Calculated properties

silver tantalum oxide (AgTaO3) (space group C2/m), at a pressure of 6 GPa | r2SCAN-L | mean electron mass: 0.53 m_e
Cs2SnF2Br4 (space group C2/m) | r²SCAN | mean electron mass: 0.68 m_e
Cu2SiSe3 (space group Cc), (010) biaxial strain, ε = +0.75% | GGA-PBEsol (remark: doubtful: the gap is so narrow that the bands may be inverted) | mean electron mass: 0.06 m_e
Cd3Sn2SSe4 (space group R3m) | GGA-PBEsol (remark: doubtful: the gap is so narrow that the bands may be inverted) | mean electron mass: 0.50 m_e
hexagonal TiZnO3, ε_[0001] = +1%, uniaxial | HSE | mean electron mass: 2.63 m_e
C10H22MgN4O16P4 (space group P-1), at a pressure of 4 GPa | r2SCAN+D3(BJ) (remark: doubtful) | mean electron mass: 6.68 m_e
Zn5CdS5Se (space group P3m1) | HLE17 | mean electron mass: 0.24 m_e
AlSr2BaO4F (space group I4/mcm) | r²SCAN | mean electron mass: 1.12 m_e
MgZn3Te4 (space group P-43m) | r2SCAN+SOC | mean electron mass: 0.13 m_e
ordered Ba0.75Ca0.25Se (space group P4/mmm) | LDA (remark: doubtful) | mean electron mass: 0.36 m_e
tungsten chromium oxide (W3CrO12) (space group Cm), at a pressure of 10 GPa | GGA-PBEsol (remark: doubtful) | mean electron mass: 0.45 m_e
Na4TeO5 (space group I4), under biaxial strain of +1% in the (110) plane, other dimensions fixed | r²SCAN | mean electron mass: 0.50 m_e
strontium zinc oxide (Sr3ZnO4) (space group Amm2) | GGA-PBEsol | mean electron mass: 0.38 m_e
Li2SrSiTe4 (space group I222) | r²SCAN | mean electron mass: 0.33 m_e
Mg3Zn3Se4Te2 (space group P3m1) | EV93 | mean electron mass: 0.19 m_e
C10H14O4Pt (space group P-1), at a pressure of 1.5 GPa | r2SCAN+D3(BJ) | mean electron mass: 2.37 m_e
strontium lutetium hafnium oxide (SrLu2HfO6) (space group R-3) | r²SCAN | mean electron mass: 0.46 m_e
ordered GaTe0.25Se0.75 (space group P63mc) | LDA | mean electron mass: 0.07 m_e
C4H4TlI3N2 (space group P-1) | rVV10 (remark: doubtful) | mean electron mass: 1.51 m_e
barium molybdenum oxide (BaMoO4) (space group I41/a), at a pressure of 16 GPa | GLLB-SC (remark: doubtful) | mean electron mass: 2.52 m_e
SnTiZrPb3O9 (space group Cm) | mBJ (remark: doubtful) | mean electron mass: 2.48 m_e
copper silver aluminum oxide (Cu3AgAl4O8) (space group R-3m) | GGA-PBEsol | mean electron mass: 0.64 m_e
strontium copper oxide (SrCu2O2) (space group I41/amd), (100) biaxial strain, ε = +3% | r²SCAN (remark: doubtful) | mean electron mass: 1.29 m_e
rubidium strontium chloride (RbSrCl3) (space group P4/mbm) | GGA-PBEsol | mean electron mass: 0.43 m_e